DFT results

LAK on r2SCAN geometries run on low-density amorphous InGaZnO4 (5.24 g/cm³), O atom (bonded to 3 In and 1 Ga; 2.76 Å from the defect) at an O vacancy holding two H (charge +2; as one H on metal and a hydroxyl; the missing O was bonded to 2 Ga and 1 Zn; nearest metals Ga at 1.9 Å, Ga at 1.9 Å, Zn at 2.6 Å, In at 3.6 Å and Ga at 3.8 Å) (remark: such values missed their lab check; a learned potential made the glass) finished: ¹⁷O quadrupolar coupling constant C_Q = -2.36 MHz
ωB97M-V//ωB97X-D3(BJ) run on gaseous CoMe(CO)4, name: tetracarbonyl(methyl)cobalt finished: carbon 2p content of the orbital containing the added electron in the rearranged negative ion = 41 %, oxygen 2p content of the orbital containing the added electron in the rearranged negative ion = 22 %, cobalt 3d content of the orbital containing the added electron in the rearranged negative ion = 13 %, carbon 2s content of the orbital containing the added electron in the rearranged negative ion = 11 %, portion of the attached electron's MO in the rearranged anion not spanned by the occupied free-atom shells = 8 %, spatial extent (rms radius) of the excess-electron orbital in the anion at its rearranged geometry = 2.2 Å
r2SCAN-D4//ωB97X-D3(BJ) run on reactant complex (RC) for MoOF4 + HOSiH2OSiH2OH → MoO(OSiH2OSiH2OH)F3 + HF in the gas phase, singlet; path: proton relay through the neighboring OH; second reactant: a molecular model of a pair of neighbouring silanols; surface modeled: silica (remark: not checked against measurements) finished: enthalpy minus the summed enthalpies of the isolated reactants, all at 298 K = -75.7 kJ mol⁻¹
r2SCAN-D4//ωB97X-D3(BJ) run on gas-phase dissociative electron attachment e⁻ + ZrCp2Me2 → ZrCpMe2 + Cp⁻ (remark: not checked against measurements) finished: thermodynamic threshold energy at 0 K = 2.43 eV
rev-vdW-DF2 run on adsorbed CNH2 on Sc–Si-terminated ScSi(010) (lattice constants ordered c < a < b) (remark: the program warned about an electronic state) finished: nearest-neighbour C_ads–Si_surf distance = 2.02 Å, nearest-neighbour C_ads–Sc_surf distance = 2.20 Å, nearest-neighbour N_ads–Sc_surf distance = 2.25 Å, r(C–N) within the adsorbate = 1.48 Å, r(N–H) within the adsorbate = 1.03 Å
r2SCAN run on GaAs [F-43m], interstitial H at the Ga core of the 90° Shockley partial, Burgers vector 1/6⟨112⟩, line along ⟨110⟩, glide plane (111), core structure: glide set, with the double-period reconstruction, one defect per 16.0 Å of line (remark: not checked against measurements) finished: (+1/-1) transition level above the bulk valence band maximum for the defect in bulk material = 0.70 eV
PBE0-D3(BJ)/SMD//B3LYP-D4 run on the aqueous cleavage of the Si-O bond of Si(OH)2-O in the ring Si(OH)2O(SiH2O)2 (a cluster model of strained SiO2) by HF, 3 further explicit waters, etchant at 1 mol/L, associative path (remark: this method missed its lab check) finished: ΔG_RC relative to isolated reactants (T = 25 °C) = 14.7 kJ mol⁻¹, free energy of activation from the separated reactants to the first transition state at 25 °C (Si–F bond formation with 2 hydrogen transfers) = 52.9 kJ mol⁻¹, free energy ΔG of the reaction intermediate referenced to infinitely separated reactants (adduct, 25 °C) = 46.2 kJ mol⁻¹, Gibbs free energy change from the separated reactants to the product complex at 25 °C = -3.9 kJ mol⁻¹
HSE06-D3(BJ)//r2SCAN+rVV10 run on OH-terminated amorphous Ta2O5 (4.7 OH nm⁻²), reaction HfCpCl3 → Hf(C5H5)Cl2* + Cl* (HfCpCl3 = trichloro(cyclopentadienyl)hafnium), 1.27 nm² surface unit cell (remark: r2SCAN+rVV10 missed its lab check on barriers; one patch of a glass that a learned potential made; the saddle may be that of another motion; the slab has a lower form) finished: TS energy relative to separated reactants = -1.31 eV
rev-vdW-DF2 run on BH2(ads) → BH(ads) + H(ads) on the Ir(211) surface finished: B-H separation at the saddle point for the dissociating bond = 1.67 Å, ν‡ (magnitude of the imaginary frequency, fixed slab) = 488 cm-1, net Bader charge of the adsorbate at the transition state = 0.20 e, zero-point vibrational energy correction to the forward reaction barrier = -0.04 eV
PBE0-D3(BJ)//ωB97X-D3(BJ) run on gas-phase dissociative electron attachment e⁻ + Ta(NtBu)F2 → TaF2 + NtBu⁻ (remark: not checked against measurements; a ground state's spin is unsure) finished: thermodynamic threshold energy at 0 K = 5.62 eV
scalar-relativistic MP2 run on isolated neutral Ti–Co diatomic system, pair energy minus the sum of the isolated-atom energies, lowest state found (remark: not checked against measurements) finished: energy relative to the separated atoms at R = 0.6 Å = 535.4 eV, energy relative to the separated atoms at R = 0.7 Å = 282.8 eV, energy relative to the separated atoms at R = 0.8 Å = 156.8 eV, energy relative to the separated atoms at R = 0.9 Å = 88.70 eV, energy relative to the separated atoms at R = 1 Å = 48.39 eV
HSE06 run on c-In2O3, N on the O site complexed with an interstitial H atom (N_O–H_i), charge +1, spin 1/2, about C1 symmetry, nucleus: H with 1 O at 0.98 Å, part of the defect, 3.83 Å from the atom with the most spin (remark: this charge is never the stable one) finished: weakest principal component of the ¹H hyperfine interaction = -1.52 MHz, intermediate-magnitude principal value of the ¹H hyperfine tensor = 1.70 MHz, ¹H A-tensor principal component of greatest magnitude = -1.75 MHz
r2SCAN+rVV10 run on amorphous Si3N4 with 4.3×10¹⁴ cm⁻² NH2 and 4.3×10¹⁴ cm⁻² NH, benzotriazole adsorbed, 1.16 nm² surface unit cell (remark: one patch of a glass that a learned potential made; the slab has a lower form) finished: shortest adsorbate–surface H–N distance (H of the adsorbate, N of the surface) = 1.96 Å, shortest adsorbate–surface N–H distance (N of the adsorbate, H of the surface) = 2.17 Å, Bader charge of the adsorbate = -0.03 e
transition-state theory on PBE0-D3(BJ) with Lindemann falloff run on gas-phase reaction Al(CH3CH(CH2)CH3)2(CH2CHCH2) → Al(CH3CH(CH2)CH3)(CH2CHCH2)(CH3) + CH3CHCH2 (remark: the same calculation in ωB97M-V missed its lab check on main-group rates; a bond opens before this saddle, over an unknown barrier) finished: common logarithm of an upper bound to k in s⁻¹ at 300 °C, N2 bath gas at 100 Pa = -0.6
scalar-relativistic r2SCAN run on isolated neutral Li–N diatomic system, unrestricted formalism, lowest electronic state obtained finished: net number of unpaired spins at a separation of 0.05 Å = 0.00, net number of unpaired spins at a separation of 0.07 Å = 0.00, net number of unpaired spins at a separation of 0.1 Å = 0.00, net number of unpaired spins at a separation of 0.125 Å = 0.00, net number of unpaired spins at a separation of 0.15 Å = 0.00, net number of unpaired spins at a separation of 0.2 Å = 0.00
transition-state theory on r2SCAN+rVV10 (no better than guessing on published processes) run on clean Ru(0001) vs. amorphous HfO2 with 6.7 OH/nm², initial uptake of (cyclopentadienyl)tris(dimethylamido)hafnium after the inhibitor (dimethylamino)trimethylsilane (100 Pa; a layer with a one-molecule gap in each cell wherever it stays), precursor pressure of 10 Pa (remark: this method missed its lab check on sticking probabilities; first steps on ideal surfaces, not a film's selectivity; one patch of a glass that a learned potential made; this approach missed its lab check on selectivity; uptake on HfO2 is rough) finished: log10 uptake rate on Ru(0001) minus log10 uptake rate on HfO2 at 150 °C = 7.5, log10 uptake rate on Ru(0001) minus log10 uptake rate on HfO2 at 250 °C = 8.2